DFT results

- La<sub>2</sub>Ni<sub>3</sub>Ru (space group R-3m): r2SCAN orbital-resolved DOS at E<sub>F</sub> for La 5d (eV⁻¹ per La atom) 0.43, orbital-resolved DOS at E<sub>F</sub> for La 4f (eV⁻¹ per La atom) 0.056, orbital-resolved DOS at E<sub>F</sub> for Ni 3d (eV⁻¹ per Ni atom) 0.55, orbital-resolved DOS at E<sub>F</sub> for Ru 4d (eV⁻¹ per Ru atom) 0.63
- Cu2Ag8In (space group C2/m): r2SCAN orbital-resolved DOS at E<sub>F</sub> for Cu 3d (eV⁻¹ per Cu atom) 0.084, orbital-resolved DOS at E<sub>F</sub> for Ag 4d (eV⁻¹ per Ag atom) 0.043, orbital-resolved DOS at E<sub>F</sub> for In 5s (eV⁻¹ per In atom) 0.13, orbital-resolved DOS at E<sub>F</sub> for In 5p (eV⁻¹ per In atom) 0.52